DFT results

Q: What does DFT-r2SCAN give for BaC2O6Zn [I-42d, No. 122]?
A: The calculated density is 3.60 g/cm^3 and the atomisation energy per atom is 5.48 eV/atom.

Task: estimate the DFT-r2SCAN result for AuCs3Sn2 [R3, No. 146].
Answer: calculated density 4.66 g/cm^3 and atomisation energy per atom 2.30 eV/atom